First-principles data

r2SCAN+rVV10 run on shorted MFM stack of RuAl(110)/o-HfO2(001) (Pca21)/RuAl(110), 8 cation planes thick, CsCl-type RuAl strained to fit the film, abrupt single-domain model, polarization counted from cubic fluorite, polarized from bottom to top, with one O moved from the film's outermost layer into the electrode at the bottom interface, one per 79 Å², neutral cell (remark: not checked against measurements) finished: number of electrons that the defect gives the bottom electrode's own atoms (Bader) = -0.44, number of electrons that the defect gives the top electrode's own atoms (Bader) = 0.11, Bader charge of the moved O = -1.41 e, depth of the moved O past the electrode's first metal plane = 0.96 Å
r2SCAN+rVV10 run on Ru/o-ZrO2/Ru stack in short circuit ((111)-oriented Pca2_1 film, (0001)-oriented metal), 6 cation planes thick, hcp Ru strained to fit the film, abrupt single-domain model, polarization counted from cubic fluorite, polarized from bottom to top, with one O vacancy just above cation plane 1 from the bottom (by its place in the cubic fluorite), on a site that is fourfold in the bulk, one per 46 Å², neutral cell (remark: not checked against measurements) finished: number of electrons that the defect gives the bottom electrode's own atoms (Bader) = 0.84, number of electrons that the defect gives the top electrode's own atoms (Bader) = 0.02